Simulation summary

- Hf1 O8 Ti1 V2 in Cm, #8: GGA-PBE largest local spin magnetic moment μ_spin 1.049 Bohr magnetons
- Al1 As1 In2 P2 (100) surface in Imm2, #44, 8.3 Å thin film: r²SCAN (remark: doubtful: the k-points may have missed a band edge, or a crossing of bands) computed energy gap 1.8 eV
- Ge3 N4 in I4̄3d, #220, neutral missing Ge atom, supercell size: 28 atoms, chemical potential limit: Ge-rich: GGA-PBEsol (remark: doubtful: it includes the strain energy of another functional's geometry) formation enthalpy 7.6 eV
- Hf3 Se8 V1, substitutional As on the Se site (next to 3 Hf) in a sheet, x_As = 4.17%: GGA-PBEsol electronic density of states near the Fermi level (within about 0.4 eV) 0.378 states/eV per atom, spin polarisation of the electronic states near the Fermi level 54.32 %, total magnetic moment per cell 2.767 Bohr magnetons, largest local spin magnetic moment μ_spin 1.065 Bohr magnetons
- HfNbCN in P3m1, (11-20) surface, 7.7 Å film: SevenNet-l3i5 (machine-learned potential) specific surface energy 2.4 J/m2
- C2 Co1 N2 S2 in C2/m, #12, 2D slab, 2-layer-thick film: GGA-PBE largest local spin magnetic moment μ_spin 0.799 Bohr magnetons
- Ga3 In5 S3 Se5 in P1, #1, neutral missing Ga atom (site 1 of 3), 32-atom supercell: PBE+D3(BJ) average nearest-neighbor outward relaxation at the defect site -0.577 angstrom, displacement d_max of the most displaced host atom 1.216 angstrom
- Mo1 S2 Te2 W1, 2D slab: PET-OMat-S (machine-learned potential) formation enthalpy -0.5 eV atom⁻¹